First-principles data

## amorphous InGaZnO4 (cooled at 3 K/ps), O atom (bonded to 3 In and 1 Ga; 2.85 Å from the defect) at an O vacancy (charge 0; the missing O was bonded to 2 In, 1 Ga and 1 Zn; nearest metals Zn at 1.5 Å, In at 1.9 Å, Ga at 2.1 Å, In at 3.0 Å and Ga at 3.6 Å)
r2SCAN results
remark: such values missed their lab check; a learned potential made the glass; includes a lasting rearrangement of the glass
oxygen-17 quadrupolar coupling C_Q: 2.23 MHz
electric-field-gradient (EFG) asymmetry η: 0.38